DFT results

Q: What does r²SCAN+rVV10 give for wurtzite GaN with 50% Y on the cation sublattice (cell and ions relaxed to zero stress, one Ga24Y24N48 SQS cell, single ferroelectric domain) (remark: not checked against measurements)?
A: The piezoelectric constant e33 is 2.56 C/m², the piezoelectric constant e31 is -0.71 C/m², the piezoelectric constant e15 is -0.18 C/m² and the piezoelectric constant e31,f of a clamped film is -2.50 C/m².

Task: estimate the DFT (LDA) result for polar orthorhombic ZrO2 (space group 29) with cation-site Al at 18.8% and compensating O vacancies on 4.69% of the O sublattice (stress-free, one Zr26Al6O61 SQS, monodomain, 1 = long axis, 3 = polarization direction with fluorite as the nonpolar reference) (remark: not checked against measurements; the polar phase is strongly distorted; functionals disagree widely).
Answer: piezoelectric constant e33 -0.60 C/m²

Task: estimate the DFT (LDA) result for V/N co-substituted polar orthorhombic Hf0.5Zr0.5O2, V at 12.5% of the cation sublattice and N at 6.25% of the anion sublattice (stress-free, one Hf14Zr14V4O60N4 SQS, monodomain, 1 = long axis, 3 = polarization direction with fluorite as the nonpolar reference) (remark: not checked against measurements).
Answer: piezoelectric constant e33 -2.13 C/m², piezoelectric constant e31 -2.73 C/m², piezoelectric constant e32 -2.19 C/m², piezoelectric constant e15 -0.44 C/m² and piezoelectric constant e24 0.78 C/m²

Task: estimate the DFT-HSE06 result for GaN (wurtzite), Ca content 12.5% and Si content 12.5% of cation sites (cell and ions relaxed to zero stress, one Ga36Ca6Si6N48 SQS cell, single ferroelectric domain) (remark: not checked against measurements).
Answer: piezoelectric constant e33 0.82 C/m², piezoelectric constant e31 -0.34 C/m², piezoelectric constant e15 -0.30 C/m² and piezoelectric constant e31,f of a clamped film -0.60 C/m²

Task: estimate the DFT-PBEsol result for wurtzite AlN with Ca on 4.17% of the cation sites and Hf on 4.17% of the cation sites (stress-free, one quasi-random Al44Ca2Hf2N48 cell, single domain) (remark: not checked against measurements).
Answer: piezoelectric constant e33 1.80 C/m², piezoelectric constant e31 -0.66 C/m², piezoelectric constant e15 -0.35 C/m² and piezoelectric constant e31,f of a clamped film -1.35 C/m²

Task: estimate the DFT-PBEsol result for AlN (wurtzite), Mg content 4.17% and Hf content 4.17% of cation sites (cell and ions relaxed to zero stress, one Al44Mg2Hf2N48 SQS cell, single ferroelectric domain) (remark: not checked against measurements).
Answer: piezoelectric constant e33 1.78 C/m², piezoelectric constant e31 -0.66 C/m², piezoelectric constant e15 -0.34 C/m² and piezoelectric constant e31,f of a clamped film -1.30 C/m²

Task: estimate the r²SCAN+rVV10 result for polar orthorhombic (Pca21) HfO2 with Ca on 3.12% of the cation sites and compensating vacancies on 1.56% of the O sites ((111) film at -2% biaxial strain, one quasi-random Hf31CaO63 cell, single domain, axis 1 the long one and 3 along the polarization as counted from fluorite) (remark: not checked against measurements).
Answer: piezoelectric constant e33 -1.69 C/m², piezoelectric constant e31 -1.05 C/m², piezoelectric constant e32 -1.55 C/m², piezoelectric constant e15 -0.11 C/m² and piezoelectric constant e24 0.62 C/m²

Task: estimate the DFT-r2SCAN result for Hf0.5Zr0.5O2 in space group Pca2₁ (No. 29) ((001) film with εxx = εyy = +1% in the film plane, one quasirandom Hf16Zr16O64 supercell, monodomain, index 1 for the long axis, index 3 for the polarization direction relative to fluorite) (remark: not checked against measurements).
Answer: piezoelectric constant e33 -1.72 C/m², piezoelectric constant e31 -2.53 C/m², piezoelectric constant e32 -1.80 C/m², piezoelectric constant e15 -0.45 C/m² and piezoelectric constant e24 0.60 C/m²

Q: What does DFT (LDA) give for polar orthorhombic (Pca21) ZrO2 with Y on 6.25% of the cation sites and Ta on 6.25% of the cation sites ((001) film at +2% biaxial strain, one quasi-random Zr28Y2Ta2O64 cell, single domain, axis 1 the long one and 3 along the polarization as counted from fluorite) (remark: not checked against measurements)?
A: The piezoelectric constant e33 is -2.36 C/m², the piezoelectric constant e31 is -2.33 C/m², the piezoelectric constant e32 is -1.93 C/m², the piezoelectric constant e15 is -0.44 C/m² and the piezoelectric constant e24 is 0.64 C/m².

Q: What does DFT (LDA) give for polar orthorhombic Hf0.5Zr0.5O2 (space group 29) with cation-site Sc at 6.25% and compensating O vacancies on 1.56% of the O sublattice ((001) film with εxx = εyy = 0% in the film plane, one quasirandom Hf15Zr15Sc2O63 supercell, monodomain, index 1 for the long axis, index 3 for the polarization direction relative to fluorite) (remark: not checked against measurements)?
A: The piezoelectric constant e33 is -1.43 C/m², the piezoelectric constant e31 is -0.95 C/m², the piezoelectric constant e32 is -1.40 C/m², the piezoelectric constant e15 is -0.13 C/m² and the piezoelectric constant e24 is 0.73 C/m².

Q: What does DFT-r2SCAN give for polar orthorhombic (Pca21) ZrO2 with Y on 3.12% of the cation sites and F on 1.56% of the anion sites (stress-free, one quasi-random Zr31YO63F cell, single domain, axis 1 the long one and 3 along the polarization as counted from fluorite) (remark: not checked against measurements)?
A: The piezoelectric constant e33 is -1.43 C/m², the piezoelectric constant e31 is -1.88 C/m², the piezoelectric constant e32 is -1.85 C/m², the piezoelectric constant e15 is -0.30 C/m² and the piezoelectric constant e24 is 0.72 C/m².

Q: What does DFT (LDA) give for wurtzite AlN with Ca on 16.7% of the cation sites and Ti on 16.7% of the cation sites ((0001) film at -3% biaxial strain, one quasi-random Al32Ca8Ti8N48 cell, single domain) (remark: not checked against measurements)?
A: The piezoelectric constant e33 is 1.12 C/m², the piezoelectric constant e31 is -0.75 C/m², the piezoelectric constant e15 is -0.55 C/m² and the piezoelectric constant e31,f of a clamped film is -1.24 C/m².

Task: estimate the DFT-PBEsol result for hexagonal wurtzite AlN with a cation-site Ca fraction of 8.33% and an anion-site O fraction of 8.33% (cell and ions relaxed to zero stress, one Al44Ca4N44O4 SQS cell, single ferroelectric domain) (remark: not checked against measurements).
Answer: piezoelectric constant e33 1.74 C/m², piezoelectric constant e31 -0.68 C/m², piezoelectric constant e15 -0.36 C/m² and piezoelectric constant e31,f of a clamped film -1.33 C/m²

Task: estimate the DFT-PBEsol result for Pca2₁ ZrO2 with Ba on 3.12% and Ta on 6.25% of the cation sites (stress-free, one Zr29Ta2BaO64 SQS, monodomain, 1 = long axis, 3 = polarization direction with fluorite as the nonpolar reference) (remark: not checked against measurements).
Answer: piezoelectric constant e33 -1.64 C/m², piezoelectric constant e31 -1.87 C/m², piezoelectric constant e32 -1.81 C/m², piezoelectric constant e15 -0.23 C/m² and piezoelectric constant e24 0.85 C/m²

Q: What does r²SCAN+rVV10 give for wurtzite AlN with In on 8.33% of the cation sites ((0001) film at -2% biaxial strain, one quasi-random Al44In4N48 cell, single domain) (remark: not checked against measurements)?
A: The piezoelectric constant e33 is 1.12 C/m², the piezoelectric constant e31 is -0.71 C/m², the piezoelectric constant e15 is -0.48 C/m² and the piezoelectric constant e31,f of a clamped film is -1.00 C/m².

Q: What does DFT (LDA) give for GaN (wurtzite), Li content 12.5% and Si content 25% of cation sites (cell and ions relaxed to zero stress, one Ga30Si12Li6N48 SQS cell, single ferroelectric domain) (remark: not checked against measurements)?
A: The piezoelectric constant e33 is 0.86 C/m², the piezoelectric constant e31 is -0.42 C/m², the piezoelectric constant e15 is -0.28 C/m² and the piezoelectric constant e31,f of a clamped film is -0.63 C/m².